{"formula": "Sc3InAl2N6", "sg": "Cm", "case": "neutral In-on-Al antisite (5-fold site), 36-atom cell", "xc": "HSEsol", "computed largest Eg near the Fermi energy [eV]": 2.514, "computed gap between the highest occupied and lowest unoccupied levels [eV]": 2.514}